compound; space group; system; method; result
Cu2ZnO4; I4_1/amd, tetragonal; nonmagnetic calculation; r²SCAN; "density 5.57 g/cm³; cohesive energy 3.84 eV/atom"
Ni9O10; P-1, triclinic; -; r2SCAN+U; density 6.39 g/cm³